Within r2SCAN meta-GGA, CaVCrB6 (Imm2) is found to have a mean atomic volume of 9.4 Å^3/atom.
Within r2SCAN meta-GGA, Zn substituting for Ga (Zn_Ga) in Co2 Cr1 Ga1 (Fm-3m, no. 225) (1/8 substitution) (remark: doubtful: the average over energy may be far from the value at the Fermi level itself, and can even change the other way) is found to have an electronic DOS in a window of about ±0.4 eV centered on the Fermi energy of 0.893 states/eV per atom.
ScZrRuAg (P4mm) was studied in PET-OMat-S (machine-learned potential), where its elastic constant C44 equals 44.19 GPa, its Poisson's ratio (Hill) equals 0.341, its isotropic aggregate V_P equals 4.475 km/s, its S-wave velocity of the polycrystalline material equals 2.199 km/s and its elastic-constant Debye temperature T_D equals 276.5 K.
Cs2 S1 Sr2 Te2 (C2/m, no. 12) was studied in BEEF-vdW, where its theoretical band-gap energy equals 2.43 eV.
Na2FeSe2 (Ibam) was studied in PBEsol+DMFT (remark: not the ground state), where its max. long-lived d moment (PM state) equals 3.762 Bohr magnetons and its largest instantaneous d-shell magnetic moment equals 3.798 Bohr magnetons.
Within HSE06 hybrid DFT, Ba1 P10 (Cmc21, no. 36) is found to have a theoretical widest band gap in the vicinity of the Fermi level of 1.966 eV and a theoretical E_LUMO − E_HOMO of 1.966 eV.
Mo5 Nb6 Ti1 (Immm, no. 71) was studied in r2SCAN meta-GGA, where its electronic DOS in a window of about ±0.4 eV centered on the Fermi energy equals 0.865 states/eV per atom.
Ag1 Cu5 (Cmmm, no. 65) was studied in DFT (PBEsol), where its electronic DOS in a window of about ±0.4 eV centered on the Fermi energy equals 0.294 states/eV per atom.
Within HSE06 hybrid DFT, ordered InGaS2.5Se0.5 (C2, no. 5) is found to have a separation of the closest pair of atoms of 2.416 Å.
Within PET-OMAD-S (machine-learned potential), Au1 Ca1 Pt1 Sr1 (F-43m, no. 216) is found to have a lowest optical phonon frequency at Γ (imaginary shown as negative) of 49.19 cm⁻¹.
Within DFT (PBEsol), a neutral In vacancy (V_In) (next to 5 Ag and 6 In) in Ag3 In6 Ni1 (P3m1, no. 156) (30-atom cell, chemical potentials of the pure elements) (remark: doubtful) is found to have an E_f of 0.54 eV.
Within PET-OMat-S (machine-learned potential), Ag3 Au4 Pd1 (I4/mmm, no. 139) is found to have a mean atomic volume of 17.5 Å^3/atom.
Within MACE-MPA-0 (machine-learned potential), Co1 Ta5 (C2/m, no. 12) is found to have a G_VRH of 51.91 GPa, a modulus of elasticity (Hill average) of 143.4 GPa, a Poisson's ratio (Hill) of 0.382, an isotropic aggregate V_P of 4.147 km/s, a S-wave velocity of the polycrystalline material of 1.814 km/s and an elastic-constant Debye temperature T_D of 237.6 K.
A (1 1 0) slab of C1 N1 Nb1 Ti1 (I41md, no. 109) (9.2 Å slab) was studied in r²SCAN+SOC, where its theoretical band-gap energy equals 0.00 eV.
A (1 0 0) slab of Ge1 Hg1 Se1 (P21/m, no. 11) (7.9 Å slab) was studied in HISS+SOC, where its electron affinity χ equals 3.96 eV.
RuTlF6 (R-3m) was studied in DFT (PBEsol) (remark: without LO-TO splitting), where its highest optical phonon frequency at Γ equals 631 cm⁻¹.